Ti4Re3Al (space group Pmmm) by r2SCAN => majority-minus-minority spin polarisation of the current 0.00 %, lowest intraband plasma frequency over all polarization directions 3.20 eV, largest principal plasma frequency 5.14 eV, resistivity × mean free path (ρλ) 11.9 10⁻¹⁶ Ω m², resistivity × electron MFP, best axis 7.6 10⁻¹⁶ Ω m², ρ0λ along the worst transport axis 16.7 10⁻¹⁶ Ω m²
Sc2CoAl8 (space group P4/mmm) by r2SCAN => majority-minus-minority spin polarisation of the current 0.00 %, lowest intraband plasma frequency over all polarization directions 2.82 eV, largest principal plasma frequency 4.88 eV, resistivity × mean free path (ρλ) 17.4 10⁻¹⁶ Ω m², resistivity × electron MFP, best axis 14.1 10⁻¹⁶ Ω m², ρ0λ along the worst transport axis 32.5 10⁻¹⁶ Ω m²